* Al0.9375Ga0.0625N/Al0.625Ga0.375N on GaN(0001): HSE06 + spin-orbit coupling (remark: this method failed a lab check: barrier for holes) band offset VBM(Al0.9375Ga0.0625N) − VBM(Al0.625Ga0.375N) -0.141 eV
* film of BaMg2Bi2(0001) [P-3m1] on CsO(011) [Immm]: r2SCAN+rVV10 work per unit area to separate the interface into two free surfaces 0.203 J/m², shortest interatomic distance across the interface 3.62 Å, interface dipole potential 1.33 eV